First-principles data

r2SCAN meta-GGA gives a defect pair of antisite C on the Si sublattice and a P dopant on a Si site (CSi–PSi) in 4H-SiC (4H polytype, charge +1, C1 symmetry, local vibrational mode: the 3rd highest of 7, mostly of atoms other than the defect's C and P, in a phonon gap) a proportion of the vibrational mode's kinetic energy localised on the carbon neighbour with the greater share among the 2 at 1.68 Å from the defect's carbon of 0.21, a fractional contribution to the mode kinetic energy from a C neighbour 1.84 Å away from the P of the defect of 0.16, a fractional contribution to the mode kinetic energy from one C neighbor 1.67 Å from the defect's C of 0.10, a fractional contribution to the mode kinetic energy from one C neighbor 1.72 Å from the defect's C of 0.06, a fraction of the mode's kinetic energy on a C atom 1.68 Å from the defect C (smaller fraction of 2 such atoms) of 0.04 and a fractional contribution to the mode kinetic energy from a C neighbour 1.82 Å away from the P of the defect of 0.02. r2SCAN meta-GGA predicts that a defect pair of C on a lattice site and In on a lattice site (CSi–InSi) in Si (charge -1, C3v symmetry, local vibrational mode: the 2nd highest of 2) has a fraction of the mode's kinetic energy localized on the defect's C atom of 0.66, a maximum kinetic energy distribution (KED) fraction among the 3 silicon atoms 1.95 Å from the defect's carbon of 0.06, a mode KE fraction on one Si at 1.95 Å from defect C (2nd highest of 3 values) of 0.06, a fraction of the mode's kinetic energy on a Si atom 1.95 Å from the defect's C atom (3rd largest fraction among 3 such atoms) of 0.06 and an angle between ⟨111⟩ and the displacement of the defect C atom of 1 deg. r2SCAN meta-GGA gives a defect pair of a C dopant on a Si site and H in an interstitial position (C_Si–Hᵢ) in α-quartz SiO₂ (charge +1, C1 symmetry, local vibrational mode: the 3rd highest of 6) a fraction of the mode's kinetic energy localized on the defect's C atom of 0.66, a normalized kinetic energy distribution (KED) weight in the mode for a neighboring O atom 1.29 Å away from the defect's C of 0.13, a normalized kinetic energy distribution (KED) weight in the mode for a neighboring O atom 1.28 Å away from the defect's C of 0.13, a normalized kinetic energy distribution (KED) weight in the mode for a neighboring O atom 1.27 Å away from the defect's C of 0.03 and an angle between the c axis and the displacement of the defect C atom of 67 deg. r2SCAN meta-GGA gives Mg on Si's site next to Si on N's site in β-Si3N4 (space group P63/m) (charge +1, Cs symmetry, local vibrational mode: the only one, mostly of atoms other than the defect's Si, in a phonon gap) a normalized kinetic energy distribution (KED) weight in the mode for a neighboring N atom 1.88 Å away from the defect's Si of 0.27, a proportion of the vibrational mode's kinetic energy carried by an N neighbour 2.02 Å away from the Si of the defect (greater share of 2 such neighbours) of 0.15 and a fractional contribution to the mode's kinetic energy from the smaller contributor of 2 nitrogen atoms 2.02 Å from the defect's silicon of 0.14. r2SCAN meta-GGA gives a defect pair of an Al dopant on a Ga site and H in an interstitial position (Al_Ga–Hᵢ) in GaN (charge +1, Cs symmetry, local vibrational mode: the 3rd highest of 6, in a phonon gap) a fraction of the mode's kinetic energy localized on the defect's H atom of 0.23, a fractional contribution of a nearby nitrogen atom to the kinetic energy of the mode (greater of 2 such contributions) of 0.20, a normalized kinetic energy distribution (KED) weight in the mode for a neighboring N atom 1.01 Å away from the defect's H of 0.11, a fractional contribution to the mode kinetic energy from a Ga neighbour 1.92 Å away from the H of the defect of 0.03, a fraction of the mode's kinetic energy on a nearby N atom (smaller contribution of 2 such atoms) of 0.03 and an angle between the c axis and the displacement of the defect H atom of 88 deg. r2SCAN meta-GGA gives a defect pair of a Si dopant on a Hf site and a Sn dopant on a Hf site (SiHf–SnHf) in baddeleyite-type HfO₂ (charge +1, C1 symmetry, local vibrational mode: the highest of 3, mainly a stretch of O-Si) a normalized kinetic energy distribution (KED) weight in the mode for a neighboring O atom 1.64 Å away from the defect's Si of 0.54, a fraction of the mode's kinetic energy localized on the defect's Si atom of 0.30, a proportion of the vibrational mode's kinetic energy carried by an O neighbour 1.66 Å away from the Si of the defect (greater share of 2 such neighbours) of 0.04 and a fractional contribution to the mode's kinetic energy from the smaller contributor of 2 oxygen atoms 1.66 Å from the defect's silicon of 0.03. r2SCAN meta-GGA gives interstitial C in β-Ga2O3 (space group C2/m) (charge +4, Cs symmetry, local vibrational mode: the highest of 4 found about its light atoms, mainly a stretch of O-C) (remark: further local modes may be missing) a fraction of the mode's kinetic energy localized on the defect's C atom of 0.74, a proportion of the vibrational mode's kinetic energy carried by an O neighbour 1.29 Å away from the C of the defect (greater share of 2 such neighbours) of 0.18, a fractional contribution to the mode's kinetic energy from the smaller contributor of 2 oxygen atoms 1.29 Å from the defect's carbon of 0.05 and a normalized kinetic energy distribution (KED) weight in the mode for a neighboring O atom 1.30 Å away from the defect's C of 0.03. r2SCAN meta-GGA gives a defect pair of antisite N on the O sublattice and H in an interstitial position (N_O–Hᵢ) in Si₂N₂O (space group Cmc2₁) (charge 0, Cs symmetry, local vibrational mode: the 2nd highest of 2, a bend or wag of H across its bond to N) (remark: may lie within the host's longitudinal optical band) a fraction of the mode's kinetic energy localized on the defect's H atom of 0.64 and a fraction of the mode's kinetic energy localized on the defect's N atom of 0.24. r2SCAN meta-GGA gives a defect pair of H in an interstitial position and H in an interstitial position (Hᵢ–Hᵢ) in HfSiO₄ (space group I4₁/amd) (charge -2, C2 symmetry, local vibrational mode: the 2nd highest of 4, shared by the defect's H and H) a fractional contribution to the mode's kinetic energy from the defect's other hydrogen atom of 0.49, a proportion of the vibrational mode's kinetic energy carried by one atom of the defect's hydrogen pair of 0.48 and a vibration angle from the c-axis for the other defect H atom of 66 deg.